Formula, Space group, System, Theory, Remark, Result
polar orthorhombic (Pca21) HfO2 with Ca on 3.12% of the cation sites and compensating vacancies on 1.56% of the O sites, -, "+2% biaxial strain relative to the polar phase's (001) plane, lowest-energy orientation for this phase, one Hf31CaO63 SQS cell", r2SCAN+rVV10, not checked against measurements, ΔE relative to the polar Pca2_1 film -16.1 meV per formula unit
face-centred cubic Rh(111) / Si / face-centred cubic Rh(111) stack with Si at 3.6 × 10¹⁴ cm⁻², -, "stacking from bottom to top, close-packed rows parallel, leads aligned", r²SCAN, this method missed its lab check; an idealized interface; it has moments that may be an artifact; a lower structure may exist, W_sep (weakest cleavage plane) 4.18 J m⁻²
polar orthorhombic (Pca21) HfO2 with Sc on 6.25% of the cation sites and compensating vacancies on 1.56% of the O sites, -, "-3% biaxial strain relative to the polar phase's (001) plane, lowest-energy orientation for this phase, one Hf30Sc2O63 SQS cell", GGA-PBEsol, not checked against measurements, ΔE relative to the polar Pca2_1 film -61.2 meV per formula unit
"SiFI3 adsorbed at the Ni-terminated (100) face of δ-Ni2Si, with axes b < a < c", -, -, r2SCAN+rVV10//rev-vdW-DF2, the same calculation in rev-vdW-DF2 missed its lab check, "adsorption energy (negative values indicate binding) -1.97 eV; formation energy referenced to gas-phase HF, SiH4, HI and H2 -5.29 eV"
Ir, No. 225, "cobalt diffusing by the vacancy mechanism, Ir-site substitutional–vacancy pair, vacancy also on the Ir site", optB86b-vdW on r2SCAN geometries, the same calculation in r2SCAN missed its lab check on differences between solutes, Q with thermal equilibrium vacancies 4.08 eV; diffusion activation energy at constant vacancy concentration 2.32 eV
HfO2, -, "recoiling O atom, monoclinic baddeleyite structure, axes a < b < c, β = 99°, bonded to 3 Hf, 192-atom cell at 0 K, kicked along [-1 -0.35 0.36], 68° from pointing at a bonded neighbour, on a line that passes 0.8 Å from the Hf atom 3.5 Å ahead, one trajectory after a recoil of 35.7 eV", PBEsol on r2SCAN geometries, not checked against measurements, maximum potential energy along the trajectory relative to the perfect crystal 23.50 eV
H_O (one H on an O site) in amorphous Ga2O3, -, "charge state -1, H bonded to two Ga atoms (1.58 and 1.90 Å), closest O 2.23 Å away from H", r²SCAN, a learned potential made the glass; this method's wavenumbers just missed their lab check, ω_max of H (harmonic) 1929 cm-1; net atomic charge of H from Bader analysis -0.46 e
the gas-phase reaction GeCpMe3 → GeCpMe2 + Me, -, -, CCSD(T)//PBE0-D3(BJ), -, bond dissociation enthalpy (BDE) at 298 K 336.0 kJ mol⁻¹
aqueous cleavage of the Si-O bond of Si(OH)3-OCH3 (a cluster model of deposited SiO2) by HF, -, "3 extra explicit H2O, [etchant] = 1 M, associative pathway", LC-ωPBE-D3(BJ)/SMD//B3LYP-D4, this method missed its lab check, "relative free energy of the product complex (PC) at 25 °C, with the sum of the isolated reactants set to zero -0.2 kJ mol⁻¹"
gaseous C3H6, -, name: propene, binary-encounter-Bethe (BEB) theory on Hartree-Fock orbitals with an ωB97M-V threshold, -, maximum total electron ionization cross section σ_max 7.70 Å²
Ti2AlC, No. 194, diffusion of interstitial copper, RPBE on r2SCAN geometries, not checked against measurements, "migration energy in the (001) plane 0.56 eV; Em (3D), upper bound 6.45 eV; solution energy at the highest saddle point, relative to bulk Cu 0.91 eV"
perovskite SrHfO3, -, "(001) film at -1% biaxial strain, space group P21/m", GGA-PBEsol, not checked against measurements, "lowest non-acoustic phonon frequency at the gamma point (20-atom cell, LO-TO splitting omitted) 84 cm-1; highest Γ-point optical phonon frequency (20-atom cell, without LO-TO splitting) 822 cm-1"
an O vacancy with added N near the interface of amorphous SiO2 on amorphous InGaZnO4, -, 6.4 Å into the amorphous InGaZnO4 from interface 1, r²SCAN, one site in one model; a metastable level in HSE06; the glass itself may hold the carrier; includes a wider rearrangement of the stack; an unsure charge correction; the same calculation in HSE06 missed its lab check, +3/+2 trap level above the valence band edge of amorphous InGaZnO4 1.06 eV
gas-phase dissociation NHSiMe3⁻ → SiMe3⁻ + NH, -, parent molecule: trimethylsilylaminyl radical, ωB97M-V//ωB97X-D3(BJ), not checked against measurements, E_diss at 0 K 4.88 eV
an isolated pair of neutral Rb and Nb atoms, -, lowest electronic state found, scalar-relativistic r2SCAN, -, energy gap between the two lowest electronic configurations found at 2 Å 0.16 eV; energy gap between the two lowest electronic configurations found at 2.2 Å 0.31 eV; energy gap between the two lowest electronic configurations found at 2.4 Å 0.60 eV; energy gap between the two lowest electronic configurations found at 2.6 Å 0.53 eV; energy gap between the two lowest electronic configurations found at 2.8 Å 0.39 eV
surface reaction CH3NH* → CH3N* + H* on the Si-terminated MnP-type RhSi(011) surface (axes b < a < c), -, -, rev-vdW-DF2, not checked against measurements, reaction energy at infinite separation of the adsorbed species 1.12 eV